DFT results

HSE06 hybrid DFT gives La3Mn2S6Br [P21, monoclinic] a calculated band gap of 2.89 eV.
r2SCAN meta-GGA gives Hf6RuGa2 [P-62m, hexagonal] a critical tensile strain ε_c at peak stress of 6 % and a theoretical tensile strength along c of 4.46 GPa.
HSE06 hybrid DFT gives BeCdSi2P4 [I-42m, tetragonal] a calculated smallest direct gap of 1.47 eV.
r2SCAN meta-GGA predicts that Ti2Ge3 [Cmce, orthorhombic] has a G of 60 GPa and an elastic modulus of 153 GPa.